{"compound": "Li2NbVS4", "space_group": "P-6m2", "system": "at the lattice parameters of Li2NbVSe4", "method": "PBEsol", "arithmetic mean of the Voigt and Reuss shear moduli [GPa]": 37.07, "isotropic Young's modulus in the Voigt–Reuss–Hill (VRH) scheme [GPa]": 86.49, "elastic stiffness coefficient c11 [GPa]": 130.3, "elastic stiffness coefficient c12 [GPa]": 25.03, "elastic stiffness coefficient c13 [GPa]": 3.97, "elastic stiffness coefficient c33 [GPa]": 79.82}
{"compound": "ScGa", "space_group": "Pnma", "system": "at the lattice parameters of ScSi", "method": "MACE-MPA-0 (machine-learned potential)", "arithmetic mean of the Voigt and Reuss shear moduli [GPa]": 36.16, "isotropic Young's modulus in the Voigt–Reuss–Hill (VRH) scheme [GPa]": 98.77, "Poisson's ratio (Voigt–Reuss–Hill average)": 0.366, "polycrystalline longitudinal sound velocity [km s⁻¹]": 5.687, "transverse wave speed c_T in a polycrystalline solid [km s⁻¹]": 2.617, "elastic Debye temperature θ_D [K]": 334.8}
{"compound": "NbMoB2", "space_group": "Amm2", "method": "SevenNet-0 (machine-learned potential)", "arithmetic mean of the Voigt and Reuss shear moduli [GPa]": 76.75, "isotropic Young's modulus in the Voigt–Reuss–Hill (VRH) scheme [GPa]": 210.4, "Poisson's ratio (Voigt–Reuss–Hill average)": 0.371, "polycrystalline longitudinal sound velocity [km s⁻¹]": 6.875, "transverse wave speed c_T in a polycrystalline solid [km s⁻¹]": 3.114, "elastic Debye temperature θ_D [K]": 469.5}
{"compound": "InTa3Bi5", "space_group": "P6/mmm", "method": "PET-OMat-S (machine-learned potential)", "arithmetic mean of the Voigt and Reuss shear moduli [GPa]": 13.41, "isotropic Young's modulus in the Voigt–Reuss–Hill (VRH) scheme [GPa]": 35.59, "elastic stiffness coefficient c11 [GPa]": 119.6, "elastic stiffness coefficient c12 [GPa]": 60.92, "elastic stiffness coefficient c13 [GPa]": 17.21, "elastic stiffness coefficient c33 [GPa]": 18.60}
{"compound": "LaCdPO", "space_group": "R-3m", "method": "SevenNet-0 (machine-learned potential)", "arithmetic mean of the Voigt and Reuss shear moduli [GPa]": 29.69, "isotropic Young's modulus in the Voigt–Reuss–Hill (VRH) scheme [GPa]": 78.62, "elastic stiffness coefficient c11 [GPa]": 120.1, "elastic stiffness coefficient c12 [GPa]": 57.27, "elastic stiffness coefficient c13 [GPa]": 55.53, "elastic stiffness coefficient c33 [GPa]": 97.53}
{"compound": "NiPdTi2", "space_group": "Pm", "method": "EAM (force field)", "remark": "doubtful", "arithmetic mean of the Voigt and Reuss shear moduli [GPa]": 31.15, "isotropic Young's modulus in the Voigt–Reuss–Hill (VRH) scheme [GPa]": 86.43, "Poisson's ratio (Voigt–Reuss–Hill average)": 0.387, "polycrystalline longitudinal sound velocity [km s⁻¹]": 4.939, "transverse wave speed c_T in a polycrystalline solid [km s⁻¹]": 2.119, "elastic Debye temperature θ_D [K]": 285.3}
{"compound": "Sr2SnTe3", "space_group": "P-3m1", "system": "at the lattice parameters of Ca2SnTe3", "method": "MACE-MPA-0 (machine-learned potential)", "arithmetic mean of the Voigt and Reuss shear moduli [GPa]": 24.09, "isotropic Young's modulus in the Voigt–Reuss–Hill (VRH) scheme [GPa]": 62.07, "elastic stiffness coefficient c11 [GPa]": 79.29, "elastic stiffness coefficient c12 [GPa]": 25.44, "elastic stiffness coefficient c13 [GPa]": 40.31, "elastic stiffness coefficient c33 [GPa]": 69.95}
{"compound": "Ag2CoAu9", "space_group": "C2/m", "method": "EAM (force field)", "arithmetic mean of the Voigt and Reuss shear moduli [GPa]": 33.99, "isotropic Young's modulus in the Voigt–Reuss–Hill (VRH) scheme [GPa]": 95.36, "Poisson's ratio (Voigt–Reuss–Hill average)": 0.403, "polycrystalline longitudinal sound velocity [km s⁻¹]": 3.472, "transverse wave speed c_T in a polycrystalline solid [km s⁻¹]": 1.402, "elastic Debye temperature θ_D [K]": 186.1}
{"compound": "TaSbO5", "space_group": "Pmc21", "method": "PBEsol", "arithmetic mean of the Voigt and Reuss shear moduli [GPa]": 60.48, "isotropic Young's modulus in the Voigt–Reuss–Hill (VRH) scheme [GPa]": 164.3, "Poisson's ratio (Voigt–Reuss–Hill average)": 0.358, "polycrystalline longitudinal sound velocity [km s⁻¹]": 6.447, "transverse wave speed c_T in a polycrystalline solid [km s⁻¹]": 3.032}
{"compound": "Sr2Os4GeP3", "space_group": "Amm2", "method": "MACE-MPA-0 (machine-learned potential)", "arithmetic mean of the Voigt and Reuss shear moduli [GPa]": 46.43, "isotropic Young's modulus in the Voigt–Reuss–Hill (VRH) scheme [GPa]": 116.6, "Poisson's ratio (Voigt–Reuss–Hill average)": 0.256, "polycrystalline longitudinal sound velocity [km s⁻¹]": 3.841, "transverse wave speed c_T in a polycrystalline solid [km s⁻¹]": 2.200, "elastic Debye temperature θ_D [K]": 272.4}
{"compound": "Hf4TlGaN2", "space_group": "P-6m2", "method": "PET-OMat-S (machine-learned potential)", "arithmetic mean of the Voigt and Reuss shear moduli [GPa]": 78.25, "isotropic Young's modulus in the Voigt–Reuss–Hill (VRH) scheme [GPa]": 198.8, "elastic stiffness coefficient c11 [GPa]": 246.4, "elastic stiffness coefficient c12 [GPa]": 78.83, "elastic stiffness coefficient c13 [GPa]": 108.8, "elastic stiffness coefficient c33 [GPa]": 214.2}
{"compound": "TiNbNi2Zn2", "space_group": "P-3m1", "method": "SevenNet-l3i5 (machine-learned potential)", "arithmetic mean of the Voigt and Reuss shear moduli [GPa]": 44.43, "isotropic Young's modulus in the Voigt–Reuss–Hill (VRH) scheme [GPa]": 122.0, "elastic stiffness coefficient c11 [GPa]": 229.3, "elastic stiffness coefficient c12 [GPa]": 140.1, "elastic stiffness coefficient c13 [GPa]": 111.8, "elastic stiffness coefficient c33 [GPa]": 247.5}
{"compound": "Ca3V2O6", "space_group": "R-3c", "method": "MACE-MPA-0 (machine-learned potential)", "arithmetic mean of the Voigt and Reuss shear moduli [GPa]": 45.67, "isotropic Young's modulus in the Voigt–Reuss–Hill (VRH) scheme [GPa]": 120.2, "elastic stiffness coefficient c11 [GPa]": 182.1, "elastic stiffness coefficient c12 [GPa]": 88.24, "elastic stiffness coefficient c13 [GPa]": 48.88, "elastic stiffness coefficient c33 [GPa]": 243.3}
{"compound": "RbInS2", "space_group": "R-3m", "system": "at the lattice parameters of RbRhS2", "method": "PET-OMat-S (machine-learned potential)", "arithmetic mean of the Voigt and Reuss shear moduli [GPa]": 36.23, "isotropic Young's modulus in the Voigt–Reuss–Hill (VRH) scheme [GPa]": 96.90, "elastic stiffness coefficient c11 [GPa]": 143.3, "elastic stiffness coefficient c12 [GPa]": 68.05, "elastic stiffness coefficient c13 [GPa]": 80.90, "elastic stiffness coefficient c33 [GPa]": 148.8}
{"compound": "CuTlTe2", "space_group": "I-42d", "method": "SevenNet-0 (machine-learned potential)", "arithmetic mean of the Voigt and Reuss shear moduli [GPa]": 9.11, "isotropic Young's modulus in the Voigt–Reuss–Hill (VRH) scheme [GPa]": 25.66, "elastic stiffness coefficient c11 [GPa]": 56.90, "elastic stiffness coefficient c12 [GPa]": 44.75, "elastic stiffness coefficient c13 [GPa]": 42.18, "elastic stiffness coefficient c33 [GPa]": 51.61}
{"compound": "PtPd3Ni4", "space_group": "I4/mmm", "method": "EAM (force field)", "arithmetic mean of the Voigt and Reuss shear moduli [GPa]": 53.08, "isotropic Young's modulus in the Voigt–Reuss–Hill (VRH) scheme [GPa]": 144.2, "elastic stiffness coefficient c11 [GPa]": 214.4, "elastic stiffness coefficient c12 [GPa]": 141.0, "elastic stiffness coefficient c13 [GPa]": 154.1, "elastic stiffness coefficient c33 [GPa]": 201.5}
{"compound": "Mo2Cr3C2", "space_group": "C2/m", "method": "HSE06", "arithmetic mean of the Voigt and Reuss shear moduli [GPa]": 165.6, "isotropic Young's modulus in the Voigt–Reuss–Hill (VRH) scheme [GPa]": 428.2, "Poisson's ratio (Voigt–Reuss–Hill average)": 0.293, "polycrystalline longitudinal sound velocity [km s⁻¹]": 8.085, "transverse wave speed c_T in a polycrystalline solid [km s⁻¹]": 4.377, "elastic Debye temperature θ_D [K]": 670.4}
{"compound": "NaCaClBr2", "space_group": "Cmcm", "method": "PET-MAD-S 1.6 (machine-learned potential)", "arithmetic mean of the Voigt and Reuss shear moduli [GPa]": 8.29, "isotropic Young's modulus in the Voigt–Reuss–Hill (VRH) scheme [GPa]": 22.07, "Poisson's ratio (Voigt–Reuss–Hill average)": 0.330, "polycrystalline longitudinal sound velocity [km s⁻¹]": 3.266, "transverse wave speed c_T in a polycrystalline solid [km s⁻¹]": 1.644, "elastic Debye temperature θ_D [K]": 180.8}
{"compound": "Ca2ZnO3", "space_group": "P-3m1", "method": "rigid-ion Morse (force field)", "arithmetic mean of the Voigt and Reuss shear moduli [GPa]": 54.47, "isotropic Young's modulus in the Voigt–Reuss–Hill (VRH) scheme [GPa]": 143.6, "elastic stiffness coefficient c11 [GPa]": 178.7, "elastic stiffness coefficient c12 [GPa]": 112.0, "elastic stiffness coefficient c13 [GPa]": 92.94, "elastic stiffness coefficient c33 [GPa]": 232.8}
{"compound": "Ta3Mn8Zn", "space_group": "P3m1", "method": "MACE-MPA-0 (machine-learned potential)", "arithmetic mean of the Voigt and Reuss shear moduli [GPa]": 69.78, "isotropic Young's modulus in the Voigt–Reuss–Hill (VRH) scheme [GPa]": 187.8, "elastic stiffness coefficient c11 [GPa]": 298.3, "elastic stiffness coefficient c12 [GPa]": 161.1, "elastic stiffness coefficient c13 [GPa]": 147.1, "elastic stiffness coefficient c33 [GPa]": 319.8}
{"compound": "NiCuIn2", "space_group": "P-6m2", "method": "PET-OMat-S (machine-learned potential)", "arithmetic mean of the Voigt and Reuss shear moduli [GPa]": 22.62, "isotropic Young's modulus in the Voigt–Reuss–Hill (VRH) scheme [GPa]": 61.96, "elastic stiffness coefficient c11 [GPa]": 84.83, "elastic stiffness coefficient c12 [GPa]": 67.17, "elastic stiffness coefficient c13 [GPa]": 70.33, "elastic stiffness coefficient c33 [GPa]": 158.1}
{"compound": "PtCuPS2", "space_group": "Cmc21", "method": "PBEsol", "arithmetic mean of the Voigt and Reuss shear moduli [GPa]": 52.05, "isotropic Young's modulus in the Voigt–Reuss–Hill (VRH) scheme [GPa]": 138.4, "Poisson's ratio (Voigt–Reuss–Hill average)": 0.330, "polycrystalline longitudinal sound velocity [km s⁻¹]": 5.325, "transverse wave speed c_T in a polycrystalline solid [km s⁻¹]": 2.683, "elastic Debye temperature θ_D [K]": 353.7}
{"compound": "Co6RhNi", "space_group": "Pmm2", "method": "MACE-MPA-0 (machine-learned potential)", "arithmetic mean of the Voigt and Reuss shear moduli [GPa]": 94.10, "isotropic Young's modulus in the Voigt–Reuss–Hill (VRH) scheme [GPa]": 244.9, "Poisson's ratio (Voigt–Reuss–Hill average)": 0.301, "polycrystalline longitudinal sound velocity [km s⁻¹]": 5.952, "transverse wave speed c_T in a polycrystalline solid [km s⁻¹]": 3.173, "elastic Debye temperature θ_D [K]": 468.4}
{"compound": "LuGaO3", "space_group": "Imma", "method": "r2SCAN", "arithmetic mean of the Voigt and Reuss shear moduli [GPa]": 56.05, "isotropic Young's modulus in the Voigt–Reuss–Hill (VRH) scheme [GPa]": 151.7, "Poisson's ratio (Voigt–Reuss–Hill average)": 0.353, "polycrystalline longitudinal sound velocity [km s⁻¹]": 5.259, "transverse wave speed c_T in a polycrystalline solid [km s⁻¹]": 2.507}
{"compound": "CsInCdCl6", "space_group": "P312", "system": "at the lattice parameters of CsGaCdCl6", "method": "r2SCAN", "arithmetic mean of the Voigt and Reuss shear moduli [GPa]": 6.56, "isotropic Young's modulus in the Voigt–Reuss–Hill (VRH) scheme [GPa]": 18.02, "elastic stiffness coefficient c11 [GPa]": 37.40, "elastic stiffness coefficient c12 [GPa]": 21.62, "elastic stiffness coefficient c13 [GPa]": 18.87}
{"compound": "Ag3TlGa2Se6", "space_group": "I-4", "method": "r2SCAN", "arithmetic mean of the Voigt and Reuss shear moduli [GPa]": 15.24, "isotropic Young's modulus in the Voigt–Reuss–Hill (VRH) scheme [GPa]": 41.73, "elastic stiffness coefficient c11 [GPa]": 67.89, "elastic stiffness coefficient c12 [GPa]": 46.95, "elastic stiffness coefficient c13 [GPa]": 46.68}
{"compound": "TlHgSbBr6", "space_group": "P312", "method": "PET-OMAD-S (machine-learned potential)", "arithmetic mean of the Voigt and Reuss shear moduli [GPa]": 4.47, "isotropic Young's modulus in the Voigt–Reuss–Hill (VRH) scheme [GPa]": 12.30, "elastic stiffness coefficient c11 [GPa]": 28.64, "elastic stiffness coefficient c12 [GPa]": 17.86, "elastic stiffness coefficient c13 [GPa]": 12.69, "elastic stiffness coefficient c33 [GPa]": 16.45}
{"compound": "Cu4Ni", "space_group": "I4/mmm", "method": "PET-OMat-S (machine-learned potential)", "arithmetic mean of the Voigt and Reuss shear moduli [GPa]": 57.27, "isotropic Young's modulus in the Voigt–Reuss–Hill (VRH) scheme [GPa]": 153.0, "elastic stiffness coefficient c11 [GPa]": 247.0, "elastic stiffness coefficient c12 [GPa]": 78.79, "elastic stiffness coefficient c13 [GPa]": 138.2, "elastic stiffness coefficient c33 [GPa]": 191.1}
{"compound": "Mg2RhAl3", "space_group": "R-3m", "system": "external pressure of 10 GPa", "method": "PET-OMat-S (machine-learned potential)", "arithmetic mean of the Voigt and Reuss shear moduli [GPa]": 75.98, "isotropic Young's modulus in the Voigt–Reuss–Hill (VRH) scheme [GPa]": 192.7, "elastic stiffness coefficient c11 [GPa]": 225.2, "elastic stiffness coefficient c12 [GPa]": 83.38, "elastic stiffness coefficient c13 [GPa]": 85.38, "elastic stiffness coefficient c33 [GPa]": 297.6}
{"compound": "Pb2LaTaO6", "space_group": "R-3", "method": "PBEsol", "arithmetic mean of the Voigt and Reuss shear moduli [GPa]": 41.06, "isotropic Young's modulus in the Voigt–Reuss–Hill (VRH) scheme [GPa]": 109.0, "elastic stiffness coefficient c11 [GPa]": 174.9, "elastic stiffness coefficient c12 [GPa]": 102.3, "elastic stiffness coefficient c13 [GPa]": 68.07}
{"compound": "Ti2Au3", "space_group": "Cmcm", "method": "PET-OMat-S (machine-learned potential)", "arithmetic mean of the Voigt and Reuss shear moduli [GPa]": 44.89, "isotropic Young's modulus in the Voigt–Reuss–Hill (VRH) scheme [GPa]": 121.7, "Poisson's ratio (Voigt–Reuss–Hill average)": 0.356, "polycrystalline longitudinal sound velocity [km s⁻¹]": 3.885, "transverse wave speed c_T in a polycrystalline solid [km s⁻¹]": 1.839, "elastic Debye temperature θ_D [K]": 238.8}
{"compound": "Sc2RuAu", "space_group": "Fm-3m", "system": "on the lattice of Sc2RuPd", "method": "PET-MAD-S 1.6 (machine-learned potential)", "arithmetic mean of the Voigt and Reuss shear moduli [GPa]": 40.21, "isotropic Young's modulus in the Voigt–Reuss–Hill (VRH) scheme [GPa]": 111.2, "elastic stiffness coefficient c11 [GPa]": 185.0, "elastic stiffness coefficient c12 [GPa]": 144.1, "elastic stiffness coefficient c44 [GPa]": 63.02, "Poisson's ratio (Voigt–Reuss–Hill average)": 0.383}